With HISS, we obtain for a slab model of the (110) surface of PdRhScMg (~11 Å thick) a density of states within about 0.2 eV of the Fermi level of 0.317 states/eV per atom.